Calculated properties

When Sc2ZrAlC [P4/mmm] is calculated with DFT-r2SCAN, the lattice constant a is 4.472 Å, the lattice constant c is 4.550 Å, the density is 4.017 g/cm³ and the mean distance to the nearest neighbour is 2.429 Å. We ran BEEF-vdW on NiBiIn4 [P4/mmm] (remark: without LO-TO splitting) and found that its highest zone-center phonon is 151 cm-1. When NaY2AgSe4 [P2/m] (3 GPa) is calculated with DFT-HSE06, the calculated smallest direct gap is 2.780 eV. When Ca3BrCl5 [Amm2] is calculated with PET-OMat-S (machine-learned potential), the lowest optical phonon at the zone centre (negative if imaginary) is 54.47 cm⁻¹.